DFT (PBEsol) gives AlB2-type VB2 (P6/mmm) an elastic Debye temperature of 1164 K. In the lab, it shows a Debye temperature of 810 K (calorimetric, low temperature, acoustic modes only convention, low-temperature heat capacity).